Formula; Symmetry; Case; Theory; Surface energy γ [J/m^2]
(110) cubic lithium rhodium arsenide LiRh2As surface; Fm-3m; 4.1 Å film; SevenNet-0 (machine-learned potential); 1.2